{"compound": "inward hopping of B at the Si termination of CoSi2(111)", "system": "B areal density 2.0 nm⁻², initial state: most stable surface site, final state: most stable subsurface site no deeper than 2.58 Å", "method": "rev-vdW-DF2", "remark": "not checked against measurements; the thin clean slab is slightly more stable with its upper planes slid", "Ea (overall, without ZPE) [eV]": 1.35, "barrier zero-point correction ΔZPE [eV]": 0, "pre-exponential factor at 300 °C [s⁻¹]": 4.5e+12}
{"compound": "initially clean beta-Si3N4(10-10) after adsorption of 3.0 × 10¹⁴ HCl molecules/cm²", "system": "lateral cell area of 1.32 nm²", "method": "r2SCAN+rVV10", "remark": "a rebuilt layer, which a real surface needn't reach", "avg. Bader partial charge, added Cl on 1 Si [e]": -0.79, "d(Cl-Si), mean for added Cl bonded to 1 Si [Å]": 2.051}
{"compound": "gaseous HCNH⁻", "system": "singlet, anion of: iminomethyl radical", "method": "ωB97X-D3(BJ)", "vibrational wavenumber in the harmonic approximation (mode 1 out of 6, lowest first) [cm⁻¹]": 1186, "vibrational wavenumber in the harmonic approximation (mode 2 out of 6, lowest first) [cm⁻¹]": 1198, "vibrational wavenumber in the harmonic approximation (mode 3 out of 6, lowest first) [cm⁻¹]": 1408, "vibrational wavenumber in the harmonic approximation (mode 4 out of 6, lowest first) [cm⁻¹]": 1511, "vibrational wavenumber in the harmonic approximation (mode 5 out of 6, lowest first) [cm⁻¹]": 2580, "vibrational wavenumber in the harmonic approximation (mode 6 out of 6, lowest first) [cm⁻¹]": 3306}
{"compound": "WSi2", "space_group": "I4/mmm", "system": "Pt on W's site", "method": "r²SCAN", "remark": "not checked against measurements; may not be converged with the cell's size", "defect formation energy of dissolved Pt, chemical potentials fixed by bulk Pt and bulk W [eV]": 2.08}
{"compound": "dissociative electron attachment to gas-phase Co(CO)(NO) producing Co(NO)⁻ and CO", "method": "PBE0-D3(BJ)//ωB97X-D3(BJ)", "remark": "not checked against measurements", "reaction threshold energy from thermochemistry at 0 K [eV]": 0.60}
{"compound": "silver", "space_group": "Fm-3m, cubic", "system": "freestanding 0.62 nm thick membrane with (100) surface orientation, made, 3 ML, T = 300 K, I ∥ [011], atomic-sphere projection", "method": "r²SCAN", "G_layer/G_total (ballistic, layer 1 from the top) [%]": 33.1, "G_layer/G_total (ballistic, layer 2 from the top) [%]": 33.8}
{"compound": "wurtzite GaN with 16.7% Zn and 16.7% Hf on the cation sublattice", "system": "(0001) film, εxx = εyy = -2%, single SQS cell (Ga32Zn8Hf8N48), single ferroelectric domain", "method": "LDA", "remark": "not checked against measurements", "stiffness matrix element C11 [GPa]": 320, "stiffness matrix element C12 [GPa]": 160, "stiffness matrix element C13 [GPa]": 130, "stiffness matrix element C33 [GPa]": 328, "stiffness matrix element C44 [GPa]": 69}
{"compound": "interstitial H in a stack of monoclinic HfO2(010) between TiN(001) electrodes", "system": "7.8 Å from the electrode's outer plane at interface 1, in the monoclinic HfO2, 9.4×10¹³ per cm²", "method": "HSE06", "remark": "one site in one model", "charge state at the electrode Fermi level [e]": -1, "change in the electrode's Bader electron count caused by the defect": -0.45, "shortest bond distance from the H atom, to a neighboring Hf [Å]": 1.93, "net atomic charge of H from Bader analysis [e]": -0.56}
{"compound": "α-PbO2-type TiO2 with 1 Al and 1 V both substituting for Ti per 8 formula units", "system": "lowest-energy configuration found, zero stress, space group C2", "method": "r2SCAN+rVV10", "remark": "not checked against measurements; the α-PbO2-type cell's phonons weren't tested", "shortest cell length [Å]": 4.499, "intermediate lattice parameter [Å]": 4.843, "maximum cell edge length, max(a, b, c) [Å]": 5.465, "Vf.u. [Å³]": 29.77, "maximum ionic displacement relative to the ideal sites [Å]": 0.15}
{"compound": "[CdF(H2O)5]⁺(aq) → [CdF(H2O)4]⁺(aq) step (octahedral → TBP, both in the singlet state)", "system": "stoichiometry completed with H₂O(l)", "method": "PBE0-D3(BJ)/SMD//B3LYP-D4 with no outer waters", "remark": "not checked against measurements", "ΔG°(25 °C) [kJ mol⁻¹]": 2.5}
{"compound": "Al3Li", "space_group": "Pm-3m", "system": "Al vacancy", "method": "PBEsol", "remark": "the same calculation in r2SCAN missed its lab check on diffusion in compounds; its lowest form is Li vacancy plus Li on Al's site", "defect formation energy (effective), E_f^eff, for the on-stoichiometry crystal at 300 °C [eV]": 0.92}
{"compound": "amorphous In-Ga-Zn oxide (In:Ga:Zn = 1:3:2)", "system": "O atom (bonded to 1 Ga and 2 Zn; 3.65 Å from the defect) at interstitial H (charge +1; as a hydroxyl; nearest metals Zn at 2.4 Å, Zn at 2.5 Å, In at 2.6 Å, Ga at 2.6 Å and In at 2.7 Å)", "method": "HSE06 on r2SCAN geometries", "remark": "such values missed their lab check; a learned potential made the glass", "oxygen-17 quadrupolar coupling C_Q [MHz]": 3.87}